{"formula": "reaction MoHCp(CO)3(g) + 5 O2(g) → Mo(s) + 5 CO2(g) + 3 CO(g) + 3 H2(g)", "xc": "CCSD(T) with measured sublimation enthalpies", "enthalpy change of the reaction at 298 K [eV]": -20.54}
{"formula": "the reaction Ru(CO)5(g) → Ru(s) + 5 CO(g)", "xc": "ωB97M(2) with measured sublimation enthalpies", "remark": "the same calculation in ωB97M-V missed its lab check", "enthalpy change of the reaction at 298 K [eV]": 2.31}